| Crystal | Symmetry | Theory | Reflectance (450 nm) [%] | Reflectance (550 nm) [%] | Reflectance (633 nm) [%] | Reflectance (650 nm) [%] |
|---|---|---|---|---|---|---|
| β-V2H | #12 | r2SCAN | 55 | 55 | 55 | 55 |